[rev-vdW-DF2] reaction Rh(cod)(Cp)* → Rh(cyclo[CCHCHCHCH])(cod)* + H* on Rh(111) precovered with 10.2 H per nm², 1.57 nm² cell, cod: 1,5-cyclooctadiene (remark: this method missed its lab check on clean surfaces' barriers; the barrier may be too high, as the path starts above the reactants' lowest state; any barrier to entering the layer is left out): ETS − E(gas-phase reactant) = -0.94 eV